MACE-MPA-0 (machine-learned potential) run on ordered ZnIn0.5Al1.5O4 (Cm) finished: incompressibility = 177 GPa
SevenNet-0 (machine-learned potential) run on Au5La (F-43m) finished: incompressibility = 105 GPa
SevenNet-l3i5 (machine-learned potential) run on Be4ZnS2Se3 (I-4m2) finished: incompressibility = 79 GPa
LDA run on Pb3H4Br2 (P-3m1) finished: incompressibility = 32 GPa
PET-MAD-S 1.6 (machine-learned potential) run on GaPt6Ta (P4/mmm) finished: incompressibility = 196 GPa
MACE-MPA-0 (machine-learned potential) run on Sc3AsS3 (Cm) finished: incompressibility = 26 GPa
r2SCAN run on PdWNb6 (I4/mmm) finished: incompressibility = 199 GPa
SevenNet-0+D3(BJ) (machine-learned potential) run on HfPtO4 (C2/m) finished: incompressibility = 55 GPa
HSE06 run on TiCaCl6 (R-3) finished: incompressibility = 17 GPa
PBEsol run on Co2Lu2O3Se2 (I4/mmm) (remark: not the ground state) finished: incompressibility = 81 GPa
optB88-vdW run on PdP2 (Pa-3) finished: incompressibility = 134 GPa
r2SCAN run on AuNi3C (Pm-3m), on the lattice of Ni3AuO finished: incompressibility = 204 GPa
MACE-MPA-0 (machine-learned potential) run on Pd6SiSb (P4/mmm) finished: incompressibility = 157 GPa
SevenNet-l3i5 (machine-learned potential) run on Pb2V (Fddd) finished: incompressibility = 72 GPa
MACE-MPA-0 (machine-learned potential) run on NbV4 (R-3m) finished: incompressibility = 159 GPa
PET-MAD-S 1.6 (machine-learned potential) run on GaMgF5 (P-1) finished: incompressibility = 40 GPa
MACE-MPA-0 (machine-learned potential) run on CdZn5SiO8 (Immm) finished: incompressibility = 147 GPa
PET-OMat-S (machine-learned potential) run on Pt4Ru5 (I4/mmm) finished: incompressibility = 267 GPa
PET-OMat-S (machine-learned potential) run on Hg2Zn4S5Se (P3m1) finished: incompressibility = 58 GPa
r2SCAN run on HgBaSi (P63/mmc) finished: incompressibility = 46 GPa
MACE-MPA-0+D3(BJ) (machine-learned potential) run on ZnCaPH (R-3m) finished: incompressibility = 66 GPa
PET-MAD-S 1.6 (machine-learned potential) run on YPo (P63/mmc) finished: incompressibility = 53 GPa
PET-OMat-S (machine-learned potential) run on ordered Mg0.5Cd0.5CoO2 (Cmmm) finished: incompressibility = 151 GPa
PET-MAD-S 1.6 (machine-learned potential) run on HgLiRbTe2 (I-4m2) finished: incompressibility = 19 GPa
r2SCAN run on Al4Pt2Mo (R-3m), on the lattice of CrPt2Al4 finished: incompressibility = 185 GPa
PBEsol run on Co2CrB4 (Immm) finished: incompressibility = 321 GPa
GFN1-xTB (tight binding) run on Al3P2As (Immm) finished: incompressibility = 88 GPa
PET-OMat-S (machine-learned potential) run on Pt2Co4TaTi (Pmm2) finished: incompressibility = 204 GPa
MACE-MPA-0 (machine-learned potential) run on Fe2Mn (Cmcm) finished: incompressibility = 212 GPa
PBEsol run on Lu2CrAlO6 (P4/mmm) (remark: not the ground state) finished: incompressibility = 216 GPa
HSE06+D3(BJ) run on SnIrS4 (P2/m) finished: incompressibility = 78 GPa
PBEsol run on Fe2Co (Cmcm) (remark: doubtful) finished: incompressibility = 285 GPa